Calculated properties

1. CuZn (110) on a ZrC (001) (rock salt type) substrate: r2SCAN+rVV10 work of separation W_sep 2.27 J m⁻², work of adhesion (lesser of the work of separation and twice the metal surface energy) 2.27 J m⁻², wetting angle θ 66.1 deg, interfacial separation 2.32 Å